First-principles data

compound & space group & system & theory & remark & result \\
\hline
orthorhombic TiMo$_{7}$ & Cmmm & biaxial ε$_{∥}$ = -1%, (100) plane & r²SCAN & - & a-axis lattice constant 3.176 Å; b 4.455 Å; cell parameter along the c axis 17.56 Å; crystal density 9.619 g/cc; ⟨d$_{NN}$⟩ 2.704 Å; d$_{min}$(Mo–first shell) 2.696 Å \\
La2Ir4GaPb3 & P-4m2 & - & SevenNet-0 (machine-learned potential) & doubtful: it relaxed to a cell whose proportions differ from the given one's by over 8% & mean atomic volume 22.8 Å3/atom \\